Computed values

[r2SCAN+rVV10] freestanding (100)-oriented cubic fluorite CeO2 (Fm-3m) film 2 cation layers thick, bare (remark: not checked against measurements; it may have no barrier to the lower form; only metastable): σ_surf along the 5.43 Å cell vector (tension-positive convention) = 0.82 N/m, in-plane surface stress normal to the 5.43 Å lattice vector (positive = tensile) = 0.94 N/m, shear surface stress abs(f_12) (axis 1 along the 5.43 Å lattice vector) = 0.09 N/m